Computed values

Task: estimate the DFT-r2SCAN result for BaCaAg2Te2F2 (P4mm, #99) (at a pressure of 3 GPa).
Answer: volumetric change -5.111 %